crystal & space group & case & method & remark & result \\
\hline
the gas-phase dissociation RhH2F → RhHF + H & - & - & r2SCAN-D4//ωB97X-D3(BJ) & not checked against measurements; a species has a lower, rearranged form & bond dissociation energy at 0 K 2.86 eV \\
molybdenum & Im$\bar{3}$m, cubic & relaxed shear on the (112) plane in the [$\bar{1}$$\bar{1}$1] direction at a fixed hydrostatic pressure of −2 GPa, stress and strain measured from equilibrium at that pressure & DFT (r2SCAN) & - & distance between the Mo-Mo neighbours that the load stretches most (at 15.8% shear strain) 3.394 Å; distance between the Mo-Mo neighbours that the load stretches most (at 17.5% shear strain) 3.424 Å; distance between the Mo-Mo neighbours that the load stretches most (at 19.2% shear strain) 3.453 Å; distance between the Mo-Mo neighbours that the load stretches most (at 21% shear strain) 3.484 Å \\
amorphous SiO$_2$ surface at a coverage of 4.1 OH per nm² & - & Si atom (bonded to 2 Cl, and to O of the surface) of intact adsorbed SiCl2, surface coverage 0.69 nm⁻² & r2SCAN+rVV10 & one small patch, and a learned potential made the glass; the surface is metastable, as it has a lower form; at best metastable, as a reacted form is lower & shortest bond length Si-Cl 2.16 Å; longest bond length Si-Cl 2.21 Å; bond length Si-O (to the surface) 1.91 Å; height above the adsorbate-free surface's top heavy atom 1.7 Å \\
bare Ru(0001) & - & reaction AlMe2(OiPr) → AlMe(OiPr)* + Me* (AlMe2(OiPr) = isopropoxodimethylaluminium) at a full inhibitor layer of bis(dimethylamino)dimethylsilane (bound by SiMe2(NMe2)2 → SiC6H17N2* + ½ H2; 1.9 per nm²), less one molecule per cell,, 1.57 nm² cell, gas at 10 Pa & transition-state theory on optB88-vdW//r2SCAN+rVV10 & not checked against measurements; from a constrained structure, not a true saddle; with estimated vibrations & Arrhenius activation energy of the reaction from the adsorbed state (250 °C) 0.19 eV; log10 of the rate constant of the reaction from the adsorbed state in s⁻¹ (250 °C) 11.2; log10 of the reverse rate constant in s⁻¹ (250 °C) 12.4; log10 of the forward rate per site in s⁻¹, ignoring the reverse reaction (250 °C) 4.3 \\